First-principles data

crystal  system  method  remark  result
amorphous SiO2 film with W(110) top and bottom electrodes and 1.8 × 10¹⁴ cm⁻² of extra oxygen  added O atom (bonded to 6 W at 1.96 to 2.68 Å; 3.6 Å into the electrode from the electrode's outer plane) at interstitial O (3.6 Å into the electrode from the electrode's outer plane) in a stack  PBEsol ΔSCF on r2SCAN geometries  atoms' shifts narrowly missed their lab check; one small model of the interface; the stack has a lower, rebuilt form  O 1s XPS peak position in binding energy (EF = 0, calibrated to one measured peak) 532.36 eV
hydroxylated (0001) surface of wurtzite ZnO with 5.6 bridging OH groups per nm²  surface O atom (bonded to H and 2 Zn; accepting an H bond from O; 0.3 Å above the adsorbate-free surface's top heavy atom) beside reacted HCl (split into Cl (on Zn) and H (on O)), θ = 0.92 nm⁻²  HSE06 ΔSCF on r2SCAN+rVV10 geometries  its lab check passed, but had no case like this; the slab has an unscreened polarization field; the slab's own field lowers the top's lines by roughly 0.2 eV against the substrate's; other products may be lower  O 1s BE (vs. E_vac of the adsorbate-free surface, one-point calibration to experiment) 534.67 eV; EB(O 1s) − EB(substrate O 1s) 1.56 eV
HfO2(001) (monoclinic, clean surface)  surface O atom (bonded to 2 Hf, and to Si of the adsorbate; 0.5 Å below the adsorbate-free surface's top heavy atom) beside intact adsorbed Si(OEt)4, θ = 0.95 nm⁻²  HSE06 ΔSCF on r2SCAN+rVV10 geometries  its lab check passed, but had no case like this; the surface is metastable, as it has a lower form; partly dissociated, with a bond stretched by over 18%; at best metastable, as a reacted form is lower  O 1s BE (vs. E_vac of the adsorbate-free surface, one-point calibration to experiment) 536.37 eV; EB(O 1s) − EB(substrate O 1s) 0.33 eV
dimerized (100) face of Si0.5Ge0.5, each dimer carrying OH on its silicon atom and H on its germanium atom, with the OH groups zigzagging from side to side along the row  surface O atom (bonded to H, and to Si of the adsorbate; accepting an H bond from O; 1.4 Å above the adsorbate-free surface's top heavy atom) beside reacted Si2H6 (split into SiH3 (on Si) and H4OSi (with OH from the slab, with no bond to the surface)), θ = 0.82 nm⁻²  PBEsol ΔSCF on r2SCAN+rVV10 geometries  its lab check passed, but had no case like this; one random arrangement of the alloy; other products may be lower  O 1s BE (vs. E_vac of the adsorbate-free surface, one-point calibration to experiment) 537.35 eV